| Formula | System | Method | Remark | Square root of the second central moment of the full EPR spectrum due to In, Ga and H hyperfine interactions [mT] | Standard deviation σ of the entire In, Ga and H hyperfine pattern in ESR after removing the nucleus with the largest contribution [mT] | Effective fraction of the ~180-atom cell over which the spin is delocalised (participation ratio) |
|---|---|---|---|---|---|---|
| glassy Ga2O3 | O vacancy holding one H (charge 0; as H on metal; the missing O was bonded to 3 Ga; nearest metals Ga at 1.9 Å, Ga at 2.1 Å, Ga at 2.1 Å, Ga at 3.1 Å and Ga at 3.6 Å) | LAK on r2SCAN geometries | not checked against measurements; a learned potential made the glass; this form is never the stable one in HSE06 | 178.1 | 13.7 | 0.024 |